DFT-r2SCAN run on amorphous InGaZnO4 generated with a cooling rate of 270 K/ps, In atom (neighbours O at 2.07, 2.11, 2.11, 2.14 and 2.21 Å; nearest metal Ga at 3.08 Å), defect-free, quenched sample 7 (remark: not checked against measurements; a learned potential made the glass) finished: In 1s binding energy shift in the initial-state approximation, relative to the In mean in the pristine film = 0.07 eV